Calculated properties

Sm3YS4 (Pm-3m) was studied in the free ion's multiplets, where its free f ion's effective moment at 300 K equals 1.6 μB.